Simulation summary

crystal; symmetry; system; functional; result; experiment
Ga3PAsSb; P3m1; (11-20) surface, 4.1 Å film; HSE06; electron affinity (EA) 3.47 eV; -
ZrTe₂; No. 164; two-dimensional (2D) nanosheet, 4-layer-thick film; WC; DOS within ~0.2 eV of EF 0.338 states/eV per atom; -
SiC; R-3m; (11-20) surface, 4.6 Å film; LDA; E_surf 2.62 J m⁻²; SiC (hexagonal, P63mc): mean surface energy = 3 J/m²
ThPb; R-3m; (11-20) surface, 8.7 Å film; r2SCAN; E_surf 0.92 J m⁻²; -
NiBr₂; No. 166; two-dimensional (2D) nanosheet, 2-layer-thick film; LDA (VWN); maximum spin magnetic moment on a single atom 1.341 Bohr magnetons; -
Al₅PAs₄; No. 160; (112̄0) slab, 8.0 Å thick; PBE+D3; VBM depth below vacuum 5.33 eV; -
4H-Ag; -; (0001) slab, 4.8 Å thick; r2SCAN; workfunction 4.55 eV; Ag (fcc (A1), Fm-3m): work function = 4.5 eV
laitakarite (Bi₄Se₃); -; neutral Se vacancy (V_Se) (6-fold site), (0001) biaxial strain ε = +0.8%, 28-atom cell, Bi-rich limit; PET-MAD-S 1.6+D3(BJ) (machine-learned potential); defect formation energy 1.56 eV; -
InBAl8As6Sb4; Pm; -; PET-OMAD-S (machine-learned potential); ΔEf -0.14 eV/atom; -
YSc₅N₆; No. 12; -; PET-OMAD-S (machine-learned potential); compression modulus 192 GPa; -
Al₄SbAs₃; No. 215; -; MACE-MPA-0 (machine-learned potential); mean atomic volume 24.7 Å³ per atom; -
InAl₂As₃; No. 156; neutral As vacancy (V_As) (next to 3 Al and 1 In), calculated in a cell of 54 atoms; PBEsol; "average outward movement of the atoms coordinating the defect site -0.159 angstrom; maximum change in position of a host atom 0.962 angstrom"; -